DFT results

HSE06+BSE run on Sr3CaO4 (strontium calcium oxide) [Pm-3m, #221], uniaxially strained by +0.5% along [001] finished: n(589 nm) with excitonic effects = 2.042
G0W0+BSE run on FNa3Te [Pm-3m, #221], 2 GPa finished: n(589 nm) with excitonic effects = 2.160
HSE06+BSE run on BiAlO3 (bismuth aluminum oxide) [Amm2, #38] finished: n(589 nm) with excitonic effects = 2.505
HSE06+BSE run on 8H-silicon carbide finished: n(589 nm) with excitonic effects = 2.724; vs experiment: SiC (moissanite, P63mc): refractive index = 2.69 (single crystal)